DFT results

| crystal | symmetry | system | functional | density of states within about 0.4 eV of the Fermi energy [states/eV per atom] |
|---|---|---|---|---|
| NaTh3 | Pm-3m, #221 | substitutional yttrium impurity at the sodium site, 1 in 8 | r2SCAN+SOC | 1.345 |